gaseous BF3(AsH3) was studied in PBE0-D3(BJ), where its B-F bond length (central atom to ligand) equals 1.315 Å, its B-As bond length (central atom to ligand) equals 3.145 Å, its q_IAO of the central B equals 1.02 e and its atoms-in-molecules (AIM) charge of the central B atom equals 2.48 e.
Within ωB97X-D3(BJ), gaseous BF(NH2)⁻ (singlet, anion of: amidofluoroboron) is found to have a d(B–F) of 1.407 Å, a d(B–N) of 1.442 Å and a F–B–N angle of 107 deg.
the transition state in the aqueous cleavage of the B-F bond of [BF3-F]⁻ by acid hydrolysis with H3O⁺ (3 further explicit waters, etchant at 1 mol/L, direct path with no adduct; at this point: B-O forms, B-F breaks and 2 H transfers) was studied in B3LYP-D4/C-PCM, where its B-F bond distance (bond to the leaving group) equals 2.304 Å, its magnitude of the imaginary wavenumber equals 135 cm^-1, its interatomic distance r(B-O) for the developing bond equals 2.532 Å and its angle θ between the incipient bond and the bond to the leaving group (LG) equals 174 deg.
gaseous BFBr2⁻ (doublet, anion of: dibromofluoroborane) was studied in ωB97X-D3(BJ), where its d(B–F) equals 1.369 Å, its center-to-ligand B-Br separation equals 2.063 Å, its θ(Br–B–Br) equals 110 deg and its Br–B–F angle equals 111 deg.
Within ωB97X-D3(BJ), an intermediate of the gas-phase ligand exchange InF3 + BH3 → InHF2 + BH2F (singlet, with both the old and the new bonds) is found to have a B–F distance (bond formed in the reaction) of 1.48 Å and a Mayer bond order of the B–F bond formed in the reaction of 0.74.
Within B3LYP-D4/C-PCM, the second intermediate in the aqueous cleavage of the B-F bond of [B(OH)3-F]⁻ by water (helped by HF) (3 further explicit waters, etchant at 1 mol/L, dissociative path; at this point: with the bond broken and nothing in its place) is found to have a B-F bond distance (bond to the leaving group) of 4.468 Å.
Within B3LYP-D4/C-PCM, the first transition state in the aqueous cleavage of the B-F bond of [B(OH)F2-F]⁻ by acid hydrolysis with H3O⁺ (3 further explicit waters, etchant at 1 mol/L, dissociative path; at this point: B-F breaks and H transfer) is found to have a B-F bond distance (bond to the leaving group) of 2.143 Å and a magnitude of the imaginary wavenumber of 167 cm^-1.
Within ωB97X-D3(BJ), the gas-phase ligand exchange RhF6 + BH3 → RhHF5 + BH2F is found to have a B-F distance (new bond, second product) of 1.32 Å, a Mayer bond order (MBO) of the newly formed B–F bond in the second product of 1.21 and a net charge on B in the second product from Hirshfeld population analysis of 0.26 e.
gaseous BF2I⁺ (doublet, cation of: difluoroiodoborane) was studied in ωB97X-D3(BJ), where its center-to-ligand B-F separation equals 1.284 Å, its d(B–I) equals 2.236 Å, its θ(F–B–F) equals 131 deg, its minimum F-B-I angle equals 114 deg and its widest F–B–I angle equals 115 deg.
an intermediate in the gas-phase ligand metathesis AlF3 + BCl3 → AlClF2 + BCl2F (singlet, with both the old and the new bonds) was studied in ωB97X-D3(BJ), where its B–F distance (bond formed in the reaction) equals 1.51 Å and its Mayer bond order of the B–F bond formed in the reaction equals 0.69.
gaseous BF(NH2) (name: amidofluoroboron) was studied in ωB97X-D3(BJ), where its d(B–F) equals 1.332 Å, its d(B–N) equals 1.391 Å and its F–B–N angle equals 122 deg.
an intermediate in the gas-phase ligand metathesis HfF4 + BH3 → HfHF3 + BH2F (singlet, with both the old and the new bonds) was studied in ωB97X-D3(BJ), where its B–F distance (bond formed in the reaction) equals 1.53 Å and its Mayer bond order of the B–F bond formed in the reaction equals 0.67.
the intermediate in the aqueous cleavage of the B-F bond of [B(OH)2F-F]⁻ by OH⁻ (3 further explicit waters, etchant at 1 mol/L, dissociative path; at this point: with the bond broken and nothing in its place) was studied in B3LYP-D4/C-PCM (remark: continuum solvation is poor at so high a charge), where its B-F bond distance (bond to the leaving group) equals 4.297 Å.
Within ωB97X-D3(BJ), gaseous BF2Br (name: bromodifluoroborane) is found to have a center-to-ligand B-F separation of 1.315 Å, a d(B–Br) of 1.904 Å, a Br–B–F angle of 120 deg and a θ(F–B–F) of 119 deg.
Within ωB97X-D3(BJ), an intermediate in the gas-phase ligand metathesis IrF6 + BCl3 → IrClF5 + BCl2F (quartet, whose only reacting bonds are the old Ir-F and the new B-F) is found to have a B–F distance (bond formed in the reaction) of 1.53 Å and a Mayer bond order of the B–F bond formed in the reaction of 0.73.
Within B3LYP-D4/C-PCM, the second transition state in the aqueous cleavage of the B-F bond of [B(OH)3-F]⁻ by acid hydrolysis with H3O⁺ (3 further explicit waters, etchant at 1 mol/L, dissociative path; at this point: B-O forms and H transfer) is found to have a B-F bond distance (bond to the leaving group) of 3.919 Å, a magnitude of the imaginary wavenumber of 219 cm^-1, an interatomic distance r(B-O) for the developing bond of 1.940 Å and an angle θ between the incipient bond and the bond to the leaving group (LG) of 37 deg.
Within ωB97X-D3(BJ), an intermediate in the gas-phase ligand metathesis BF3 + BCl3 → BClF2 + BCl2F (singlet, with both the old and the new bonds) is found to have a B-F internuclear distance for the bond broken in going from reactants to products of 1.52 Å, a Mayer bond index of the B-F bond that the reaction cleaves of 0.68, a B-Cl internuclear distance for the bond broken in going from reactants to products of 1.95 Å, a Mayer bond index of the B-Cl bond that the reaction cleaves of 0.80, a B–Cl distance (bond formed in the reaction) of 2.02 Å and a Mayer bond order of the B–Cl bond formed in the reaction of 0.70.
Within ωB97X-D3(BJ), gaseous BF3(OMe2) (name: (dimethyl ether)trifluoroboron) is found to have a center-to-ligand B-F separation of 1.361 Å, a d(B–O) of 1.685 Å, a θ_min(F–B–F) of 115 deg, a largest F–B–F bond angle of 116 deg and a F–B–O angle of 103 deg.
gaseous BF2(NH2) (name: aminodifluoroborane) was studied in ωB97X-D3(BJ), where its center-to-ligand B-F separation equals 1.337 Å, its d(B–N) equals 1.398 Å, its θ(F–B–F) equals 118 deg and its F–B–N angle equals 121 deg.
the vapor-phase ligand metathesis of PtF6 with BH3 giving PtHF5 and BH2F was studied in ωB97X-D3(BJ), where its B-F distance (new bond, second product) equals 1.32 Å, its Mayer bond order (MBO) of the newly formed B–F bond in the second product equals 1.21 and its net charge on B in the second product from Hirshfeld population analysis equals 0.26 e.
an intermediate in the gas-phase ligand metathesis AlF3 + BH3 → AlHF2 + BH2F (singlet, with both the old and the new bonds) was studied in ωB97X-D3(BJ), where its B–F distance (bond formed in the reaction) equals 1.60 Å and its Mayer bond order of the B–F bond formed in the reaction equals 0.51.
gaseous BF3(SMe2) was studied in PBE0-D3(BJ), where its B-F bond length (central atom to ligand) equals 1.360 Å, its B-S bond length (central atom to ligand) equals 2.148 Å, its q_IAO of the central B equals 0.82 e and its atoms-in-molecules (AIM) charge of the central B atom equals 2.38 e.